Simulation summary

Within r2SCAN+rVV10, XeF2/α-cristobalite SiO2(101), single-silanol density 4.9 nm⁻² (coverage 0.61 per nm², intact) (remark: at best metastable, as a reacted form is lower in r2SCAN+rVV10) is found to have a d_min(H···F) for O-H···F hydrogen bonds donated by the surface of 1.84 Å and a largest Xe-F bond length change, adsorbed minus free molecule of 0.015 Å.